Computed values

r²SCAN predicts that the (131) surface of LaIrGe2 in Cmcm has an E$_{surf}$ of 1.14 J/m2.
HSE06 predicts that Mg3CdO4 in Pmn21 has a calculated minimum direct band gap of 3.84 eV.
PBE0, of the electrons alone, at long wavelengths predicts that post-perovskite PtCaO$_{3}$ has a birefringence magnitude of 0.448 and a n of 2.344.
r²SCAN gives the (10$\bar{1}$2) face of CrTiC$_{2}$ in P6$_{3}$/mmc an E$_{surf}$ of 2.38 J/m2.